First-principles data

TiP2O6F2 in P-3, trigonal, two-dimensional structure, 1 layer thick by DFT-r2SCAN -> conduction band minimum below the vacuum level 5.1 eV
Li2Rb3I5 (010) in Immm, orthorhombic, 6.1 Å thick film by r2SCAN+D3(BJ)-ATM -> conduction band minimum below the vacuum level 1.4 eV
NaN3 (10-10) in R-3m, rhombohedral, 5.3 Å thick film by HSE12s -> conduction band minimum below the vacuum level 2.1 eV
RbHS (11-20) in R3m, rhombohedral, 15.5 Å thick film by MVS -> conduction band minimum below the vacuum level 0.9 eV
Ba2AuN2 in C2/c, (010) surface, 8.5 Å film by DFT-HSE06 (remark: doubtful: this k-mesh is coarse for a metal) -> conduction band minimum below the vacuum level 1.6 eV
CsSrBr3 in R3c, (11-20) surface, 12.5 Å film by DFT-r2SCAN -> conduction band minimum below the vacuum level 1.9 eV
Sb2Te3 in P-3m1, trigonal, two-dimensional structure, layer count 2 by DFT (LDA) -> conduction band minimum below the vacuum level 4.6 eV
Ga3Al2P2Sb3 in Cm, (010) surface, 8.3 Å film by PBEsol+D3(BJ) -> conduction band minimum below the vacuum level 4.0 eV
AlIn4AsSb4 (010) in Imm2, orthorhombic, 9.0 Å thick film by DFT-r2SCAN -> conduction band minimum below the vacuum level 3.9 eV
Ga2PAs (11-20) in R-3m, rhombohedral, 9.8 Å thick film by DFT-HSE06 -> conduction band minimum below the vacuum level 4.0 eV
HfSn2S6 in C2/m, sheet, 1 layer by DFT (LDA) -> conduction band minimum below the vacuum level 5.9 eV
BiSc3S6 (010) in P21/m, monoclinic, 3.8 Å thick film by DFT-HSE06 -> conduction band minimum below the vacuum level 3.7 eV
MgS (001) in P42/mnm, tetragonal, 10.2 Å thick film by DFT-r2SCAN -> conduction band minimum below the vacuum level 2.6 eV
IrKSe2 (11-20) in R-3m, rhombohedral, 7.7 Å thick film by r2SCAN+SOC -> conduction band minimum below the vacuum level 3.1 eV
Li2KF3 (100) in I4/mmm, tetragonal, 9.4 Å thick film by DFT-PBEsol -> conduction band minimum below the vacuum level 1.0 eV
In3Al2Sb5 in Imm2, (100) surface, 9.0 Å film by TASK -> conduction band minimum below the vacuum level 3.4 eV
Tl2SeBr6 (101) in I4/m, tetragonal, 5.9 Å thick film by DFT-PBEsol -> conduction band minimum below the vacuum level 4.7 eV
AlInPAs (010) in Cm, monoclinic, 10.2 Å thick film by DFT-HSE06 -> conduction band minimum below the vacuum level 4.1 eV
AlAsSiS in P3m1, trigonal, two-dimensional structure, layer count 3 by MS-PBEl (remark: doubtful) -> conduction band minimum below the vacuum level 5.3 eV
MoWS2Se2, N-for-S substitution (next to 2 Mo and 1 W) in a sheet, 1-in-12 replacement by DFT-r2SCAN (remark: doubtful) -> conduction band minimum below the vacuum level 4.9 eV
ScCuOS in P4/nmm, (100) surface, 10.8 Å film by DFT-PBEsol (remark: doubtful: the cells may differ in a second way, such as a distortion that only some of them made, so their differences needn't come from the stated change) -> conduction band minimum below the vacuum level 2.7 eV
Pb4SSe3 in C2/m, (010) surface, 8.6 Å film by SCAN -> conduction band minimum below the vacuum level 3.4 eV
RbSr2BiO5 in Immm, (100) surface, 8.5 Å film by r2SCAN+D3(BJ) -> conduction band minimum below the vacuum level 2.8 eV
BiCaO2Cl (010) in P21/m, monoclinic, 4.1 Å thick film by DFT (LDA) -> conduction band minimum below the vacuum level 3.5 eV